Computed values

SnTiSrBaO6 in Pmm2 by MACE-MPA-0 (machine-learned potential) -> formation energy -2.79 eV per atom
CdGeNAs in P3m1 by PET-OMat-S (machine-learned potential) -> formation energy 0.12 eV per atom
BiSnCuCo in P3m1 by DFT (PBE) -> formation energy 0.08 eV per atom
Zr2TaC in P63/mmc by DFT (PBEsol) -> formation energy -0.32 eV per atom
In2B2N3As in Pmm2 by optB88-vdW (remark: doubtful: it includes the strain energy of another functional's geometry) -> formation energy 0.52 eV per atom
Cd2SSe in P63mc by PET-MAD-S 1.6 (machine-learned potential) -> formation energy -0.79 eV per atom
TaSiC2 in P63mc by PET-OMAD-S (machine-learned potential) -> formation energy 0.07 eV per atom
GaInS2 in R3m by vdW-DF-cx -> formation energy -0.68 eV per atom
SnMgO2 in P4/nmm by SevenNet-l3i5 (machine-learned potential) (remark: doubtful: it includes the strain energy of another functional's geometry) -> formation energy -1.77 eV per atom
Ga2Sc5N7 in C2/m by DFT (LDA) (remark: doubtful: it includes the strain energy of another functional's geometry) -> formation energy -1.70 eV per atom
β-SnF2 by DFT (LDA) (remark: doubtful: it includes the strain energy of another functional's geometry) -> formation energy -2.39 eV per atom [expt.: SnF2 (C2/c): formation enthalpy = -648.5 kJ/mol (298.15 K)]
OsTaBi2O8 in I-4 by DFT (PBE) -> formation energy -1.52 eV per atom
Pb3HfSn2O9 in Cmmm by DFT (LDA) -> formation energy -2.12 eV per atom
RuNiAl2 in P4mm by DFT (PBEsol) -> formation energy -0.67 eV per atom
NiFeSbI in P3m1 by DFT (PBE) (remark: doubtful: it includes the strain energy of another functional's geometry) -> formation energy 0.35 eV per atom
Fe2CaSe4 in Fd-3m by DFT (PBE) (remark: not the ground state) -> formation energy -0.46 eV per atom